DFT results

formula, space group, case, method, calculated band gap [eV]
Rb2SnBrI3, Immm, on the lattice of Cs2SnBrI3, evGW@r²SCAN, 2.30